Relaxed structures from a DFT study of these cases:
- an O vacancy with added H near the interface of monoclinic HfO2(001) on amorphous SiO2
- an O vacancy near the interface of monoclinic HfO2(001) on amorphous SiO2

They can include metastable forms and reference structures, such as a clean host or a free molecule. Learned potentials proposed many of the starting structures, and made any amorphous part.

A periodic cell (HHf50O177Si39, charge +3), relaxed in r2SCAN:
267
Lattice="11.4649 0 0 0.1224 11.5557 0 0 0 26.6217" pbc="T T T"
O 0.528 4.113 0.034
O 10.479 1.871 0.075
O 2.889 8.681 0.076
O 7.941 8.881 0.103
O 3.444 11.353 0.107
O 1.205 6.764 0.228
O 6.1 4.198 0.292
O 2.768 2.328 0.501
O 0.593 9.338 0.5
O 7.449 0.308 0.573
O 9.646 5.324 0.553
Hf 5.687 11.432 0.604
O 5.498 7.051 0.709
Hf 3.586 6.821 0.875
Hf 9.996 9.054 0.943
Hf 0.765 2.277 1.189
Hf 7.721 4.551 1.204
Hf 9.115 0.835 1.355
Hf 4.682 3.225 1.351
Hf 2.396 10.128 1.537
Hf 0.128 5.621 1.561
Hf 6.816 8.059 1.657
O 1.179 0.35 1.773
O 8.28 2.745 1.792
O 3.589 4.966 1.758
O 5.826 9.793 1.889
O 10.634 7.403 2.011
O 5.447 1.5 2.362
O 10.114 10.745 2.387
O 0.896 3.816 2.53
O 7.735 6.22 2.459
O 3.27 8.388 2.572
O 10.796 1.798 2.723
O 8.603 8.72 2.723
O 6.277 4.084 2.814
O 3.807 10.996 2.837
O 1.618 6.307 2.88
O 8.104 0.598 3.241
O 3.504 2.895 3.206
O 10.308 5.162 3.237
O 1.218 9.772 3.272
O 5.852 7.627 3.47
Hf 0.202 0.046 3.616
Hf 7.123 2.338 3.631
Hf 2.607 4.668 3.675
Hf 9.494 7.014 3.679
Hf 4.817 9.398 3.743
Hf 3.957 1.114 4.001
Hf 10.842 3.404 4.117
Hf 6.302 5.749 4.137
Hf 1.759 7.981 4.111
Hf 8.654 10.363 4.052
O 1.916 0.845 4.417
O 8.834 3.068 4.514
O 4.305 5.43 4.505
O 6.638 10.074 4.477
O 11.216 7.604 4.588
O 5.845 1.378 5.036
O 10.521 10.597 5.037
O 1.277 3.694 5.098
O 8.204 5.972 5.119
O 3.626 8.312 5.184
O 11.122 1.518 5.329
O 6.58 3.863 5.384
O 8.939 8.429 5.392
O 4.373 10.771 5.421
O 2.048 6.137 5.467
O 3.569 2.152 5.878
O 1.351 9.039 5.945
O 8.258 11.412 5.878
O 10.477 4.437 5.962
O 5.944 6.715 6.029
Hf 1.57 1.814 6.245
Hf 8.474 4.098 6.311
Hf 10.845 8.667 6.325
Hf 6.288 11.04 6.276
Hf 3.916 6.432 6.358
Hf 9.89 0.463 6.651
Hf 5.288 2.851 6.658
Hf 7.716 7.368 6.739
Hf 0.742 5.128 6.775
Hf 3.081 9.717 6.753
O 2.126 11.511 7.046
O 6.792 9.211 7.132
O 8.947 2.273 7.16
O 4.393 4.662 7.204
O 11.267 6.918 7.279
O 10.822 10.338 7.637
O 6.162 1.159 7.665
O 1.626 3.438 7.721
O 8.551 5.702 7.781
O 3.978 8 7.821
O 0.063 1.355 7.932
O 7.003 3.669 7.991
O 2.396 6.013 8.126
O 9.287 8.23 8.111
O 4.804 10.573 8.07
O 8.682 0.051 8.478
O 4.199 2.55 8.467
O 11.086 4.75 8.63
O 1.951 9.364 8.552
O 6.566 6.997 8.675
Hf 5.683 8.787 8.816
Hf 1.038 11.194 8.838
Hf 7.881 1.876 8.852
Hf 3.305 4.343 8.991
Hf 10.188 6.536 9.081
Hf 4.613 0.794 9.204
Hf 0.147 2.956 9.34
Hf 9.342 9.892 9.325
Hf 7.06 5.181 9.397
Hf 2.428 7.676 9.508
O 2.692 0.312 9.629
O 9.617 2.424 9.85
O 5.115 4.836 9.991
O 0.498 7.133 9.97
O 7.237 9.483 9.969
O 11.18 10.21 10.147
O 2.002 3.306 10.312
O 6.411 0.621 10.35
O 8.85 5.344 10.446
O 0.463 1.049 10.525
O 7.275 3.171 10.515
O 4.399 8.65 10.454
O 2.965 5.774 10.729
O 9.642 7.814 10.838
O 4.28 1.804 10.992
O 8.977 11.045 11.109
O 11.211 3.894 11.244
O 1.955 8.798 11.271
Hf 2.312 1.256 11.48
Hf 9.198 3.556 11.557
O 6.647 6.252 11.652
Hf 7.202 10.479 11.698
Hf 6.113 2.108 11.822
Hf 11.499 8.131 11.836
Hf 10.794 11.539 11.811
Hf 4.752 5.663 11.854
Hf 1.516 4.585 12.059
Hf 3.617 9.356 12.164
O 3.188 11.216 12.229
Hf 8.464 6.834 12.43
O 5.036 3.772 12.649
O 1.445 6.736 12.662
O 10.962 9.81 12.675
O 9.676 1.646 12.812
O 2.514 2.843 12.84
O 7.986 8.91 12.761
O 7.255 0.647 12.926
O 7.624 3.046 13.025
O 4.002 7.493 13.028
O 5.515 10.439 12.967
O 0.787 0.545 13.068
O 9.33 4.934 13.067
O 10.51 6.997 13.316
O 3.232 5.206 13.403
O 4.75 1.48 13.56
Si 3.936 2.984 13.619
Si 8.292 1.713 13.681
O 0.419 4.615 13.678
Si 2.702 6.712 13.686
H 8.275 9.103 13.681
Si 10.575 5.467 14.015
O 1.693 9.68 14.167
Si 5.201 11.507 14.2
O 8.049 6.835 14.384
Si 0.921 11.184 14.397
O 4.013 10.797 14.999
O 10.89 10.954 15.014
O 3.781 3.276 15.145
O 2.339 7.303 15.136
O 6.173 0.191 15.341
O 8.219 1.655 15.29
O 9.005 9.042 15.387
Si 1.65 8.716 15.537
O 1.664 0.336 15.575
O 10.357 5.246 15.59
Si 8.265 7.598 15.785
O 0.092 8.579 15.889
Si 10.382 9.712 15.951
Si 6.891 1.335 16.244
Si 3.005 11.05 16.252
O 5.992 2.684 16.393
O 6.82 7.852 16.407
Si 4.591 3.513 16.523
O 4.747 5.111 16.668
O 2.461 9.562 16.657
O 9.13 6.915 16.98
Si 10.295 5.794 17.125
O 3.542 0.327 17.441
O 10.183 10.231 17.436
O 0.239 6.471 17.533
O 3.581 2.966 17.636
O 4.609 7.651 17.612
O 7.187 0.727 17.699
Si 6.103 8.285 17.783
O 6.294 9.878 17.846
Si 4.258 6.083 17.89
O 2.69 5.924 18.147
O 10.012 4.674 18.28
Si 3.122 1.613 18.375
O 1.538 1.553 18.628
Si 7.034 11.023 18.727
Si 1.262 6.296 18.782
Si 10.075 10.509 19.027
O 5.124 5.569 19.15
O 6.706 7.665 19.159
O 8.482 10.614 19.337
O 10.762 0.298 19.369
O 1.371 7.659 19.617
O 3.986 1.592 19.709
Si 10.752 4.32 19.724
O 0.698 5.117 19.727
Si 0.414 1.381 19.798
O 10.782 9.305 19.845
O 11.068 2.76 19.926
O 5.982 11.301 19.912
Si 6.22 6.379 20.019
O 7.483 5.445 20.331
O 1.845 10.068 20.444
Si 0.751 8.862 20.476
Si 4.846 0.696 20.731
O 9.863 4.774 20.997
O 1.207 0.942 21.161
O 5.479 6.772 21.414
O 5.85 1.659 21.533
Si 8.382 4.966 21.588
Si 2.213 11.182 21.581
O 3.824 11.468 21.602
O 5.242 4.159 21.949
O 0.531 8.447 22.032
O 7.767 3.551 22.15
Si 6.262 2.967 22.362
Si 5.046 5.668 22.515
O 8.334 6.133 22.741
O 3.55 5.809 23.049
O 1.7 10.576 23.017
Si 0.73 9.302 23.39
O 5.994 5.816 23.824
O 6.058 2.482 23.906
Si 7.391 6.57 24.001
O 10.764 9.788 23.951
O 10.138 0.702 24.298
O 1.688 4.74 24.342
O 7.135 8.143 24.254
O 11.249 2.998 24.39
Si 3.214 5.191 24.512
O 8.273 10.423 24.478
O 3.521 1.43 24.577
O 1.323 8.379 24.584
O 10.675 5.507 24.756
Si 9.806 10.772 24.773
Si 4.792 2.443 24.878
O 4.107 3.895 24.926
Si 0.321 4.381 25.039
Si 11.088 1.625 25.173
Si 7.278 9.41 25.261
O 8.106 6.01 25.364
O 1.115 1.086 25.678
O 3.47 6.25 25.658
O 5.938 10.191 25.691
Si 9.664 6.218 25.785
Si 2.749 1.112 25.966
O 10.128 7.727 26.018
Si 1.388 8.239 26.18
O 5.197 1.85 26.361
O 9.969 10.793 26.402

A periodic cell (HHf50O177Si39, charge +3), relaxed in r2SCAN:
267
Lattice="11.4649 0 0 0.1224 11.5557 0 0 0 26.6217" pbc="T T T"
O 0.524 4.114 0.034
O 10.47 1.875 0.074
O 2.886 8.678 0.101
O 7.928 8.876 0.1
O 3.433 11.349 0.11
O 1.2 6.762 0.226
O 6.089 4.195 0.287
O 2.76 2.324 0.503
O 9.634 5.325 0.547
O 0.586 9.336 0.512
O 7.442 0.295 0.586
Hf 5.677 11.428 0.597
O 5.488 7.033 0.732
Hf 3.574 6.812 0.881
Hf 9.985 9.053 0.94
Hf 0.757 2.274 1.19
Hf 7.708 4.553 1.2
Hf 4.671 3.223 1.348
Hf 9.11 0.835 1.357
Hf 0.117 5.619 1.559
Hf 2.387 10.128 1.553
Hf 6.803 8.063 1.661
O 1.166 0.346 1.776
O 8.265 2.744 1.786
O 3.572 4.959 1.758
O 5.792 9.784 1.878
O 10.619 7.399 2.005
O 5.434 1.498 2.358
O 10.106 10.742 2.389
O 0.884 3.813 2.53
O 7.723 6.219 2.459
O 3.263 8.381 2.6
O 10.783 1.797 2.719
O 8.592 8.723 2.715
O 6.263 4.086 2.809
O 3.794 10.995 2.846
O 1.605 6.307 2.877
O 8.107 0.604 3.249
O 3.498 2.899 3.211
O 10.296 5.159 3.234
O 1.212 9.772 3.29
O 5.857 7.636 3.491
Hf 0.186 0.044 3.622
Hf 7.11 2.338 3.621
Hf 2.591 4.669 3.677
Hf 9.478 7.01 3.671
Hf 4.801 9.395 3.753
Hf 3.938 1.115 4
Hf 8.648 10.361 4.05
Hf 10.824 3.398 4.114
Hf 6.286 5.744 4.138
Hf 1.748 7.973 4.127
O 1.899 0.856 4.406
O 6.624 10.104 4.446
O 8.815 3.071 4.504
O 4.288 5.441 4.507
O 11.201 7.603 4.582
O 5.834 1.372 5.029
O 10.511 10.589 5.043
O 1.26 3.691 5.096
O 8.188 5.967 5.116
O 3.629 8.304 5.227
O 11.103 1.513 5.325
O 6.562 3.857 5.377
O 8.917 8.423 5.374
O 4.352 10.766 5.428
O 2.035 6.132 5.459
O 3.555 2.137 5.882
O 8.248 11.385 5.894
O 10.453 4.425 5.96
O 5.928 6.688 6.049
O 1.342 9.008 5.964
Hf 1.551 1.807 6.244
Hf 6.271 11.06 6.245
Hf 8.451 4.079 6.314
Hf 10.824 8.664 6.321
Hf 3.901 6.429 6.37
Hf 9.876 0.462 6.667
Hf 5.277 2.846 6.656
Hf 7.71 7.351 6.721
Hf 0.718 5.119 6.765
Hf 3.061 9.712 6.78
O 2.086 11.487 7.017
O 8.911 2.26 7.146
O 6.736 9.19 7.065
O 4.364 4.648 7.189
O 11.248 6.913 7.274
O 6.139 1.142 7.649
O 10.822 10.324 7.643
O 1.599 3.425 7.715
O 8.528 5.694 7.777
O 0.042 1.353 7.921
O 3.972 7.971 7.937
O 6.979 3.662 7.995
O 2.356 5.978 8.087
O 9.266 8.231 8.074
O 4.755 10.56 8.099
O 8.746 0.085 8.52
O 4.191 2.548 8.46
O 11.068 4.755 8.625
O 1.941 9.36 8.568
O 6.575 7.016 8.707
Hf 5.739 8.83 8.767
Hf 1.014 11.191 8.834
Hf 7.853 1.871 8.874
Hf 3.272 4.318 8.969
Hf 10.123 6.528 9.063
Hf 4.6 0.799 9.202
Hf 0.095 2.954 9.334
Hf 9.354 9.873 9.34
Hf 7.032 5.176 9.422
Hf 2.315 7.6 9.471
O 2.643 0.4 9.563
O 9.578 2.456 9.842
O 7.301 9.612 9.774
O 5.074 4.803 9.958
O 0.465 7.105 9.953
O 11.225 10.176 10.177
O 6.427 0.675 10.3
O 1.971 3.29 10.309
O 8.846 5.358 10.435
O 0.399 1.053 10.515
O 7.248 3.196 10.538
O 2.94 5.767 10.698
O 9.671 7.867 10.79
O 4.951 8.855 10.87
O 4.261 1.785 10.992
O 11.183 3.883 11.246
O 2.179 8.69 11.246
O 8.977 10.916 11.188
H 5.596 8.276 11.329
Hf 2.259 1.306 11.426
Hf 9.157 3.578 11.583
O 6.612 6.155 11.595
Hf 7.129 10.384 11.67
Hf 6.102 2.071 11.824
Hf 4.733 5.583 11.837
Hf 11.533 8.126 11.808
Hf 10.779 11.507 11.817
Hf 1.472 4.571 12.067
O 3.129 11.198 12.063
Hf 8.406 6.936 12.425
O 7.55 8.692 12.432
Hf 3.548 9.444 12.528
O 5.024 3.734 12.654
O 1.452 6.724 12.678
O 11.095 9.791 12.699
O 9.653 1.592 12.808
O 2.484 2.828 12.843
O 7.209 0.586 12.941
O 0.812 0.554 13.037
O 7.598 2.985 13.033
O 4.049 7.393 13.002
O 5.456 10.474 12.998
O 9.288 4.88 13.112
O 10.491 6.969 13.205
O 3.202 5.132 13.404
O 4.711 1.472 13.565
Si 3.905 2.982 13.627
Si 8.269 1.647 13.677
O 0.384 4.614 13.674
Si 2.733 6.654 13.67
Si 10.531 5.472 13.997
O 1.805 9.662 14.109
Si 5.233 11.54 14.225
O 8.132 6.886 14.393
Si 0.949 11.185 14.352
O 4.02 10.751 14.949
O 10.94 10.954 14.989
O 2.406 7.29 15.116
O 3.783 3.244 15.163
O 8.218 1.618 15.291
O 6.124 0.229 15.421
O 1.704 0.322 15.526
Si 1.694 8.687 15.51
O 9.031 9.114 15.5
O 10.395 5.326 15.589
Si 8.29 7.67 15.786
O 0.13 8.575 15.792
Si 10.439 9.732 15.961
Si 3.028 11.038 16.225
Si 6.905 1.364 16.279
O 6.026 2.728 16.415
O 6.821 7.874 16.385
Si 4.603 3.522 16.529
O 4.728 5.125 16.643
O 2.476 9.554 16.63
O 9.12 6.948 16.998
Si 10.303 5.852 17.128
O 3.575 0.328 17.391
O 10.407 10.276 17.453
O 0.236 6.551 17.558
O 4.614 7.668 17.595
O 7.201 0.754 17.733
O 3.613 2.966 17.657
Si 6.114 8.298 17.765
O 6.303 9.893 17.844
Si 4.258 6.101 17.87
O 2.688 5.945 18.129
O 10.048 4.704 18.268
Si 3.161 1.592 18.364
O 1.581 1.515 18.632
Si 7.075 11.016 18.727
Si 1.277 6.344 18.787
Si 10.152 10.523 19.032
O 5.129 5.575 19.122
O 6.707 7.672 19.145
O 8.545 10.585 19.262
O 10.784 0.326 19.445
O 1.44 7.7 19.626
O 4.046 1.526 19.678
Si 10.778 4.35 19.715
O 0.705 5.179 19.742
Si 0.463 1.401 19.819
O 11.143 2.799 19.91
O 10.83 9.319 19.872
Si 6.221 6.383 20
O 6.062 11.265 19.955
O 7.482 5.449 20.32
Si 0.805 8.888 20.494
O 1.886 10.105 20.463
Si 4.903 0.671 20.736
O 9.865 4.771 20.984
O 1.269 0.983 21.182
O 5.471 6.769 21.393
O 5.891 1.669 21.515
Si 8.386 4.977 21.576
Si 2.259 11.212 21.605
O 3.874 11.476 21.628
O 5.236 4.156 21.937
O 0.586 8.464 22.047
O 7.769 3.572 22.159
Si 6.268 2.977 22.358
Si 5.044 5.667 22.499
O 8.342 6.152 22.723
O 3.553 5.811 23.047
O 1.73 10.604 23.036
Si 0.76 9.326 23.402
O 6.001 5.813 23.802
O 6.046 2.481 23.897
Si 7.392 6.575 23.984
O 10.787 9.806 23.951
O 7.124 8.144 24.246
O 10.127 0.71 24.3
O 1.686 4.754 24.343
O 11.254 3.001 24.388
Si 3.215 5.196 24.511
O 8.282 10.411 24.472
O 3.51 1.428 24.578
O 1.341 8.399 24.599
O 10.672 5.508 24.755
Si 9.81 10.774 24.771
Si 4.783 2.442 24.873
O 4.099 3.893 24.924
Si 0.32 4.385 25.038
Si 11.082 1.63 25.173
O 8.103 6.012 25.348
Si 7.276 9.408 25.255
O 1.106 1.085 25.682
O 3.475 6.252 25.66
O 5.938 10.197 25.678
Si 9.658 6.22 25.779
Si 2.74 1.108 25.968
O 10.121 7.73 26.011
Si 1.386 8.242 26.192
O 5.191 1.846 26.356
O 9.966 10.794 26.401

A periodic cell (HHf50O177Si39, charge +3), relaxed in r2SCAN:
267
Lattice="11.4649 0 0 0.1224 11.5557 0 0 0 26.6217" pbc="T T T"
O 0.518 4.101 0.026
O 10.469 1.862 0.07
O 2.883 8.664 0.088
O 7.932 8.875 0.106
O 3.428 11.34 0.089
O 1.192 6.75 0.217
O 6.091 4.184 0.29
O 2.76 2.314 0.495
O 9.637 5.311 0.546
O 0.584 9.326 0.493
O 7.434 0.294 0.582
Hf 5.668 11.422 0.611
O 5.491 7.033 0.712
Hf 3.579 6.804 0.875
Hf 9.989 9.041 0.938
Hf 0.757 2.263 1.18
Hf 7.714 4.537 1.196
Hf 9.107 0.818 1.35
Hf 4.671 3.211 1.344
Hf 0.119 5.605 1.549
Hf 2.385 10.12 1.529
Hf 6.814 8.04 1.655
O 1.167 0.336 1.766
O 8.271 2.73 1.788
O 3.587 4.952 1.76
O 5.822 9.769 1.887
O 10.627 7.387 2.006
O 5.44 1.492 2.359
O 10.107 10.729 2.387
O 0.888 3.8 2.523
O 7.73 6.202 2.455
O 3.268 8.372 2.584
O 10.787 1.781 2.719
O 8.6 8.702 2.718
O 6.272 4.074 2.813
O 3.811 10.988 2.799
O 1.615 6.292 2.86
O 8.099 0.583 3.241
O 3.49 2.88 3.199
O 10.297 5.14 3.225
O 1.21 9.753 3.258
O 5.849 7.604 3.476
Hf 0.191 0.026 3.612
Hf 7.116 2.324 3.621
Hf 2.596 4.653 3.665
Hf 9.484 6.992 3.668
Hf 4.809 9.378 3.727
Hf 3.943 1.095 3.988
Hf 8.652 10.346 4.048
Hf 10.828 3.384 4.109
Hf 6.299 5.727 4.138
Hf 1.754 7.959 4.102
O 1.909 0.819 4.409
O 8.822 3.049 4.508
O 4.303 5.402 4.518
O 6.636 10.048 4.464
O 11.209 7.571 4.582
O 5.839 1.347 5.026
O 10.516 10.574 5.038
O 1.266 3.671 5.09
O 8.188 5.957 5.115
O 3.635 8.276 5.215
O 11.117 1.5 5.327
O 6.57 3.829 5.386
O 2.045 6.11 5.436
O 8.93 8.407 5.379
O 4.348 10.756 5.361
O 3.568 2.129 5.871
O 10.456 4.421 5.948
O 1.34 9.04 5.897
O 8.254 11.383 5.881
O 5.934 6.695 6.055
Hf 1.566 1.795 6.241
Hf 6.266 11.053 6.229
Hf 8.458 4.062 6.314
Hf 10.841 8.639 6.311
Hf 3.911 6.381 6.352
Hf 9.885 0.45 6.658
Hf 5.29 2.806 6.672
Hf 7.714 7.36 6.729
Hf 3.06 9.707 6.726
Hf 0.732 5.086 6.753
O 2.152 11.504 7.049
O 6.776 9.211 7.129
O 8.945 2.249 7.155
O 4.402 4.611 7.204
O 11.309 6.9 7.277
O 10.865 10.321 7.637
O 6.171 1.119 7.655
O 1.621 3.397 7.713
O 8.515 5.701 7.763
O 0.075 1.323 7.937
O 3.985 7.957 7.929
O 7.005 3.638 8.001
O 2.386 5.926 8.04
O 4.77 10.571 7.958
O 9.325 8.218 8.053
O 8.741 0.041 8.491
O 4.193 2.471 8.49
O 1.903 9.312 8.46
O 11.083 4.719 8.606
Hf 5.652 8.836 8.743
O 6.557 7.023 8.754
Hf 1.079 11.177 8.844
Hf 7.878 1.85 8.882
Hf 3.294 4.273 8.971
Hf 10.125 6.486 9.049
Hf 4.63 0.713 9.231
Hf 9.501 9.888 9.299
Hf 0.128 2.929 9.355
Hf 7.043 5.159 9.423
Hf 2.235 7.555 9.381
O 2.705 0.221 9.692
O 7.492 9.296 9.811
O 9.614 2.409 9.861
O 5.094 4.761 9.968
O 0.43 7.065 9.967
H 7.74 8.433 10.188
O 11.304 10.127 10.193
O 6.484 0.643 10.274
O 2.005 3.26 10.318
O 8.876 5.303 10.383
O 0.442 1.013 10.53
O 7.274 3.169 10.533
O 2.953 5.761 10.646
O 5.142 9.644 10.625
O 9.643 7.839 10.767
O 4.289 1.679 11.038
O 2.287 8.707 11.064
O 8.968 10.921 11.102
O 11.218 3.88 11.251
Hf 2.278 1.233 11.52
Hf 9.186 3.568 11.583
O 6.664 6.11 11.601
Hf 7.079 10.392 11.697
Hf 6.125 2.066 11.823
Hf 4.755 5.599 11.818
Hf 11.496 8.153 11.793
Hf 10.751 11.522 11.833
Hf 1.522 4.593 12.056
Hf 3.816 9.489 12.105
O 7.616 8.722 12.436
O 3.085 11.216 12.374
Hf 8.392 6.926 12.511
O 5.021 3.734 12.631
O 1.454 6.82 12.599
O 11.001 9.791 12.685
O 9.651 1.625 12.797
O 7.254 0.595 12.904
O 2.522 2.85 12.854
O 4.066 7.529 12.858
O 7.595 3.004 13.037
O 0.721 0.604 13.095
O 9.329 4.884 13.104
O 5.501 10.47 13.125
O 10.477 6.998 13.223
O 3.232 5.279 13.34
O 4.754 1.48 13.619
Si 3.948 2.958 13.637
Si 2.749 6.812 13.577
Si 8.273 1.669 13.68
O 0.444 4.691 13.664
Si 10.563 5.49 13.999
O 1.683 9.773 14.195
Si 5.195 11.535 14.326
O 8.078 6.863 14.441
Si 0.908 11.252 14.434
O 2.422 7.411 15.034
O 10.876 10.982 15.027
O 3.811 3.36 15.138
O 4.003 10.857 15.128
O 8.237 1.662 15.292
O 6.188 0.241 15.426
Si 1.652 8.766 15.51
O 9.005 9.091 15.503
O 1.64 0.406 15.622
O 10.389 5.316 15.583
Si 8.267 7.663 15.831
O 0.093 8.571 15.84
Si 10.405 9.731 15.977
Si 6.926 1.397 16.283
Si 2.947 11.091 16.332
O 6.027 2.751 16.402
O 6.806 7.872 16.437
Si 4.617 3.568 16.529
O 4.763 5.164 16.689
O 2.398 9.595 16.692
O 9.106 6.92 17.017
Si 10.297 5.831 17.131
O 3.476 0.337 17.545
O 10.319 10.268 17.472
O 3.612 2.987 17.628
O 0.23 6.523 17.552
O 4.598 7.712 17.638
O 7.219 0.803 17.744
Si 6.098 8.339 17.803
Si 4.255 6.14 17.901
O 6.32 9.93 17.851
O 2.685 5.962 18.137
O 10.037 4.688 18.275
Si 3.126 1.675 18.423
O 1.544 1.674 18.695
Si 7.063 11.07 18.737
Si 1.264 6.338 18.786
Si 10.12 10.551 19.048
O 5.106 5.625 19.171
O 6.686 7.726 19.192
O 8.518 10.648 19.32
O 10.787 0.347 19.417
O 1.391 7.699 19.624
O 4.013 1.659 19.745
Si 10.757 4.363 19.735
O 0.705 5.158 19.736
Si 0.423 1.441 19.854
O 10.797 9.348 19.894
O 6.003 11.336 19.92
O 11.057 2.808 19.999
Si 6.207 6.429 20.036
O 7.467 5.487 20.34
Si 0.774 8.895 20.491
O 1.863 10.106 20.465
Si 4.868 0.73 20.743
O 9.858 4.845 20.993
O 1.225 0.98 21.206
O 5.472 6.799 21.442
O 5.885 1.671 21.556
Si 8.377 5.008 21.587
Si 2.232 11.215 21.604
O 3.843 11.5 21.612
O 5.243 4.17 21.948
O 0.565 8.461 22.044
O 7.775 3.588 22.157
Si 6.276 2.992 22.371
Si 5.039 5.675 22.52
O 8.323 6.163 22.752
O 1.72 10.597 23.039
O 3.541 5.802 23.052
Si 0.751 9.317 23.399
O 5.981 5.808 23.837
O 6.064 2.511 23.918
Si 7.371 6.573 24.011
O 10.782 9.791 23.965
O 10.121 0.698 24.298
O 1.674 4.742 24.338
O 7.105 8.141 24.267
O 11.238 2.992 24.381
Si 3.202 5.184 24.511
O 8.273 10.407 24.478
O 3.52 1.426 24.568
O 1.338 8.381 24.586
O 10.658 5.497 24.75
Si 9.803 10.765 24.773
Si 4.789 2.443 24.876
O 4.087 3.886 24.939
Si 0.307 4.374 25.03
Si 11.076 1.621 25.166
Si 7.268 9.409 25.266
O 8.088 6.008 25.374
O 1.105 1.085 25.67
O 3.46 6.241 25.66
O 5.93 10.193 25.694
Si 9.65 6.209 25.78
Si 2.742 1.104 25.952
O 10.116 7.718 26.013
Si 1.384 8.226 26.178
O 5.188 1.837 26.358
O 9.958 10.788 26.405
